Computed values

Calculations on one NH3 molecule in SiO2 in the amorphous state (at one cell's bottleneck, in a ring of 11 Si and 11 O atoms, centred 2.2 Å from the nearest atom of the undisturbed glass, closest contact H to O 2.10 Å) with r²SCAN+rVV10 (remark: not checked against measurements; a learned potential made the glass; a lower path may be missing) yield a barrier to permeation (highest point of the easiest path through the glass, relative to the free gas) of 0.43 eV, a barrier to diffusion (highest point of the easiest path through the glass, relative to the lowest site) of 1.18 eV and a zero-point correction to the barrier to permeation of 0.11 eV.
Calculations on one He atom in MgAl2O4 in the amorphous state with r²SCAN on r²SCAN+rVV10 geometries (remark: not checked against measurements; a learned potential made the glass) yield a barrier to permeation (highest point of the easiest path through the glass, relative to the free gas, median over 5 cells) of 1.60 eV and a barrier to diffusion (highest point of the easiest path through the glass, relative to the lowest site, median over 5 cells) of 1.27 eV.
With r²SCAN+rVV10, we obtain for one N2 molecule in glassy SiO_x at x = 1.75 (Si40O70 structural model) (at one cell's bottleneck, in a ring of 7 Si and 6 O atoms, centred 2.13 Å from the nearest atom of the undisturbed glass, closest contact N to O 2.56 Å) (remark: not checked against measurements; the glass is a bond-switching model) a barrier to permeation (highest point of the easiest path through the glass, relative to the free gas) of 1.17 eV, a barrier to diffusion (highest point of the easiest path through the glass, relative to the lowest site) of 1.50 eV and a zero-point correction to the barrier to permeation of 0.06 eV.
With r²SCAN+rVV10, we obtain for one Kr atom in Y2Si2O7 in the amorphous state (at one cell's bottleneck, in a ring of 2 Y, 5 Si and 7 O atoms, centred 1.41 Å from the nearest atom of the undisturbed glass, closest contact Kr to O 2.57 Å) (remark: not checked against measurements; a learned potential made the glass; bonds of the glass change; a lower path may be missing) a barrier to permeation (highest point of the easiest path through the glass, relative to the free gas) of 3.96 eV, a barrier to diffusion (highest point of the easiest path through the glass, relative to the lowest site) of 3.13 eV and a zero-point correction to the barrier to permeation of 0.02 eV.
With r²SCAN on r²SCAN+rVV10 geometries, we obtain for one H2 molecule in Y2O3 in the amorphous state (at one cell's bottleneck, in a ring of 3 Y and 3 O atoms, centred 1.68 Å from the nearest atom of the undisturbed glass, closest contact H to O 1.62 Å) (remark: not checked against measurements; a learned potential made the glass; bonds of the glass change; for the intact gas, which may also react with the glass; counted from a lower form of the glass; a lower path may be missing) a barrier to permeation (highest point of the easiest path through the glass, relative to the free gas) of 1.95 eV and a barrier to diffusion (highest point of the easiest path through the glass, relative to the lowest site) of 1.82 eV.
With r²SCAN on r²SCAN+rVV10 geometries, we obtain for one N2 molecule in MgSiO3 in the amorphous state (one amorphous cell, at the diffusion path's bottleneck, nearest atom 1.22 Å from its center in the gas-free matrix, minimum penetrant–matrix distance N–Mg 2.15 Å) (remark: not checked against measurements; a learned potential made the glass; bonds of the glass change; counted from a lower form of the glass) a barrier to permeation (highest point of the easiest path through the glass, relative to the free gas) of 3.22 eV and a barrier to diffusion (highest point of the easiest path through the glass, relative to the lowest site) of 3.21 eV.
With PBE0-D3(BJ) on r²SCAN+rVV10 geometries, we obtain for one HF molecule in GeS2 in the amorphous state (one amorphous cell, at the diffusion path's bottleneck, nearest atom 2.37 Å from its center in the gas-free matrix, minimum penetrant–matrix distance H–S 2.02 Å) (remark: not checked against measurements; a learned potential made the glass) a barrier to permeation (highest point of the easiest path through the glass, relative to the free gas) of -0.12 eV and a barrier to diffusion (highest point of the easiest path through the glass, relative to the lowest site) of 0.30 eV.
Calculations on one N2 molecule in Al3O3N in the amorphous state (at one cell's bottleneck, in a ring of 5 Al, 1 N and 4 O atoms, centred 1.27 Å from the nearest atom of the undisturbed glass, closest contact N to Al 2.04 Å) with r²SCAN+rVV10 (remark: not checked against measurements; a learned potential made the glass; bonds of the glass change; for the intact gas, which may also react with the glass; the gas is partly an ion, which semilocal DFT favours; one of the path's saddles is unconfirmed, so the barrier may be too low; a lower path may be missing) yield a barrier to permeation (highest point of the easiest path through the glass, relative to the free gas) of 5.31 eV, a barrier to diffusion (highest point of the easiest path through the glass, relative to the lowest site) of 3.06 eV and a zero-point correction to the barrier to permeation of 0.08 eV.
With rev-vdW-DF2 on r²SCAN+rVV10 geometries, we obtain for one N2 molecule in GeSe2 in the amorphous state (one amorphous cell, at the diffusion path's bottleneck, nearest atom 2.51 Å from its center in the gas-free matrix, minimum penetrant–matrix distance N–Se 2.97 Å) (remark: not checked against measurements; a learned potential made the glass) a barrier to permeation (highest point of the easiest path through the glass, relative to the free gas) of 0.68 eV and a barrier to diffusion (highest point of the easiest path through the glass, relative to the lowest site) of 0.91 eV.
With PBE0-D3(BJ) on r²SCAN+rVV10 geometries, we obtain for one Ar atom in La2Si2O7 in the amorphous state (at one cell's bottleneck, in a ring of 3 La, 2 Si and 5 O atoms, centred 1.73 Å from the nearest atom of the undisturbed glass, closest contact Ar to La 2.68 Å) (remark: not checked against measurements; a learned potential made the glass; bonds of the glass change; one of the path's saddles is unconfirmed, so the barrier may be too low) a barrier to permeation (highest point of the easiest path through the glass, relative to the free gas) of 2.56 eV and a barrier to diffusion (highest point of the easiest path through the glass, relative to the lowest site) of 1.91 eV.
Calculations on one CH4 molecule in As2Se3 in the amorphous state (one amorphous cell, at the diffusion path's bottleneck, nearest atom 2.43 Å from its center in the gas-free matrix, minimum penetrant–matrix distance H–Se 2.44 Å) with r²SCAN on r²SCAN+rVV10 geometries (remark: not checked against measurements; a learned potential made the glass; a lower path may be missing) yield a barrier to permeation (highest point of the easiest path through the glass, relative to the free gas) of 1.04 eV and a barrier to diffusion (highest point of the easiest path through the glass, relative to the lowest site) of 0.97 eV.
With rev-vdW-DF2 on r²SCAN+rVV10 geometries, we obtain for one He atom in amorphous GeO2 (at one cell's bottleneck, in a ring of 8 Ge and 8 O atoms, centred 1.98 Å from the nearest atom of the undisturbed glass, closest contact He to O 2.28 Å) (remark: not checked against measurements; a learned potential made the glass) a barrier to permeation (highest point of the easiest path through the glass, relative to the free gas) of 0.50 eV and a barrier to diffusion (highest point of the easiest path through the glass, relative to the lowest site) of 0.56 eV.